DFT results

## am-Ta₂O₅ with a surface OH concentration of 4.7 per nm², N atom (in C4H13N2OTi; bonded to 2 C and Ti, and to Ta of the surface) of the adsorbed product of the step O-Ti(NMe2)3* + H2O → O-Ti(NMe2)2(OH)* + HNMe2 (earlier: Ti(NMe2)4 binds at O-H and loses NMe2 as HNMe2), coverage 0.79 per nm²
PBEsol ΔSCF on r²SCAN+rVV10 geometries results
remark: its lab check passed, but had no case like this; one small patch, and a learned potential made the glass; the surface is metastable, as it has a lower form; the product may have lower forms
N 1s core ionization energy (relative to the vacuum level of the surface with no adsorbate, calibrated using one experimental peak): 402.72 eV

## TiN(111) with a complete NH monolayer at the would-be N positions, surface N atom (bonded to H and 3 Ti, and to Hf of the adsorbate; donating an H bond to I; 0.1 Å above the adsorbate-free surface's top heavy atom; one of 3 alike) beside intact adsorbed HfI4, coverage 1.08 per nm²
PBEsol ΔSCF on r²SCAN+rVV10 geometries results
remark: its lab check passed, but had no case like this; an idealized termination
BE(N 1s) relative to the Fermi edge with single-line experimental calibration: 397.01 eV
XPS chemical shift of N 1s from the substrate component: -0.42 eV

## clean m-HfO₂(001), N atom (bonded to 2 H and N, and to Hf of the surface; donating an H bond to O; one of 2 alike) of intact adsorbed N2H4, coverage 0.95 per nm²
r²SCAN ΔSCF on r²SCAN+rVV10 geometries results
remark: its lab check passed, but had no case like this; the surface is metastable, as it has a lower form
N 1s core ionization energy (relative to the vacuum level of the surface with no adsorbate, calibrated using one experimental peak): 407.01 eV

## bare β-Si3N4(0001), surface N atom (bonded to 2 Si, and to C of the adsorbate; 0.2 Å below the adsorbate-free surface's top heavy atom) beside reacted HCOOH (split into OH (on Si) and CHO (on N and Si)), coverage 0.67 per nm²
HSE06 ΔSCF on r²SCAN+rVV10 geometries results
remark: its lab check passed, but had no case like this; the surface is metastable, as it has a lower form; other products may be lower; less sure, as electrons probably drifted into a level that the hole pulls down
N 1s core ionization energy (relative to the vacuum level of the surface with no adsorbate, calibrated using one experimental peak): 405.16 eV
XPS chemical shift of N 1s from the substrate component: 2.50 eV